{"formula": "ordered In0.2Ga0.8P0.2Sb0.8", "sg": "R3m", "xc": "PET-OMat-S (machine-learned potential)", "lowest q = 0 optical phonon frequency ν_opt (minus sign if imaginary) [cm^-1]": 29.20}
{"formula": "rock-salt CsF", "sg": "Fm-3m", "case": "+2% biaxial strain in the (001) plane", "xc": "DFT-PBEsol", "lowest q = 0 optical phonon frequency ν_opt (minus sign if imaginary) [cm^-1]": 90.63}
{"formula": "alpha-Al2O3", "sg": "R-3c", "case": "at 15 GPa", "xc": "DFT-PBE", "lowest q = 0 optical phonon frequency ν_opt (minus sign if imaginary) [cm^-1]": 314.8, "average ε_∞": 3.219, "experimental value": "Al2O3 (R-3c) at ambient pressure: electronic permittivity = 3.1 (single crystal, 300 K)"}
{"formula": "intermetallic Pt12ZnAl3", "sg": "P4/mmm", "xc": "PET-OMat-S (machine-learned potential)", "lowest q = 0 optical phonon frequency ν_opt (minus sign if imaginary) [cm^-1]": 41.67}
{"formula": "Hf2Mo3N5 (hafnium molybdenum nitride)", "sg": "I4/mmm", "xc": "MACE-MPA-0 (machine-learned potential)", "lowest q = 0 optical phonon frequency ν_opt (minus sign if imaginary) [cm^-1]": -31.64}
{"formula": "trigonal Te", "sg": "P3121", "case": "at 4.5 GPa", "xc": "PBE+D3(BJ)", "lowest q = 0 optical phonon frequency ν_opt (minus sign if imaginary) [cm^-1]": 78.38}
{"formula": "hexagonal B2Re", "sg": "P63/mmc", "xc": "DFT-PBEsol", "lowest q = 0 optical phonon frequency ν_opt (minus sign if imaginary) [cm^-1]": 152.1}
{"formula": "Cd4Mg2S3Se3", "sg": "P-3m1", "xc": "MACE-MPA-0 (machine-learned potential)", "lowest q = 0 optical phonon frequency ν_opt (minus sign if imaginary) [cm^-1]": 33.60}
{"formula": "Cd3SSeTe", "sg": "P3m1", "case": "+1.5% biaxial strain in the (0001) plane", "xc": "DFT-r2SCAN", "lowest q = 0 optical phonon frequency ν_opt (minus sign if imaginary) [cm^-1]": 28.27}
{"formula": "CN2Nb2Zr", "sg": "P3m1", "xc": "PET-OMAD-S (machine-learned potential)", "lowest q = 0 optical phonon frequency ν_opt (minus sign if imaginary) [cm^-1]": 113.8}
{"formula": "Br3I3Rb2Sn", "sg": "Fmm2", "xc": "PET-MAD-S 1.6 (machine-learned potential)", "lowest q = 0 optical phonon frequency ν_opt (minus sign if imaginary) [cm^-1]": -30.64}
{"formula": "SrLaAlO4 (strontium lanthanum aluminum oxide)", "sg": "I4mm", "xc": "SevenNet-l3i5 (machine-learned potential)", "lowest q = 0 optical phonon frequency ν_opt (minus sign if imaginary) [cm^-1]": 107.9}
{"formula": "HfO4Si", "sg": "I41md", "xc": "DFT (LDA)", "lowest q = 0 optical phonon frequency ν_opt (minus sign if imaginary) [cm^-1]": -31.13, "average ε_∞": 4.354, "n_avg (long-wavelength limit, mean over directions)": 2.087, "linear birefringence (e-ray index minus o-ray index)": 0.065, "experimental value": "HfO4Si (phase not stated): electronic permittivity = 3.8"}
{"formula": "ordered Sn0.5Si0.5O2", "sg": "F-43m", "xc": "SevenNet-l3i5 (machine-learned potential)", "lowest q = 0 optical phonon frequency ν_opt (minus sign if imaginary) [cm^-1]": -116.1}
{"formula": "intermetallic MnCo3", "sg": "Pm-3m", "case": "constrained to the IrCo3 lattice", "xc": "PET-OMat-S (machine-learned potential)", "lowest q = 0 optical phonon frequency ν_opt (minus sign if imaginary) [cm^-1]": 158.5}
{"formula": "F6NNa", "sg": "Fm-3m", "xc": "DFT-PBEsol", "lowest q = 0 optical phonon frequency ν_opt (minus sign if imaginary) [cm^-1]": -73.07, "average ε_∞": 1.951, "n_avg (long-wavelength limit, mean over directions)": 1.397, "linear birefringence (e-ray index minus o-ray index)": 0.000}